Calculations on a neutral V(Sn) center in Sn₂Ti₅ (C2/m, monoclinic) (28-atom cell) with r2SCAN yield a mean outward NN displacement Δr around the defect of -0.081 Å and a largest atomic shift in the host crystal of 0.349 Å.

Calculations on GaAl₃Sb₃As (R3m, rhombohedral) with rev-vdW-DF2 yield a calculated largest eigenvalue gap in the neighborhood of the Fermi level of 0.304 eV and a calculated electronic gap between occupied and empty levels of 0.304 eV.

With HSE06, we obtain for a neutral V(Ni) center in NiSe (P3̄m1, trigonal) (36-atom cell, Ni-rich) (remark: doubtful: it includes the strain energy of another functional's geometry) an energy of formation of 1.17 eV.

With LDA, we obtain for the SrGeN₂ (001) surface (P2₁/c, monoclinic) (10.5 Å film) an EA of 2.08 eV.

Calculations on Pt substituting for Ir in Ir4InSe8 (I-4m2) (1 in 8) with optB88-vdW (remark: doubtful: it includes the strain energy of another functional's geometry) yield a substitution energy of -0.49 eV.

Calculations on a Pt(Pd) center in Tl₂Pd (I4/mcm, tetragonal) (1 in 8) with PBEsol yield a density of electronic states g(E) within roughly 0.4 eV on either side of the Fermi level of 0.420 states/eV per atom.

Calculations on a P(Si) center (site 10 of 10) in SnSi₁₀C (Pm, monoclinic) (1 in 40) with MACE-MPA-0 (machine-learned potential) yield a substitution energy of -0.49 eV.

With LDA, we obtain for the (100) surface of Na2ZnPH (P21/m) (12.0 Å film) a valence band maximum below the vacuum level of 2.49 eV.